Compound & Theory & Distance to the nearest Al atom (at the easiest hop's saddle) [Å] & Height above the clean surface's outermost atom (at the easiest hop's saddle) [Å] & Magnitude of its Hirshfeld spin moment (at the easiest hop's saddle) [μB] \\
\hline
a single Os adatom on Al(111) & r2SCAN+rVV10 & 2.28 & 1.38 & 0.00 \\